Calculated properties

compound & space group & theory & result \\
\hline
K2BaBiH & P4/mmm & HSE06 & calculated least direct gap 1.13 eV; calculated band gap with spin-orbit coupling 0.40 eV; calculated least direct gap with spin-orbit coupling 0.55 eV \\
Rb2Hg(SeO3)2 & R-3m & r2SCAN & electron mass (in the ab plane) 0.40 m_e; electron mass (along c) 1.5 m_e \\
C12H8Cl2N2 & P21/c, #14 & r2SCAN+rVV10 & mean Bader basin volume (C) 10.3 Å³; mean Bader basin volume (H) 6.0 Å³; mean Bader basin volume (N) 13.1 Å³; mean Bader basin volume (Cl) 28.1 Å³ \\
Mn2VGe & P4/mmm, #123 & r2SCAN & volume 14.1 Å³ per atom \\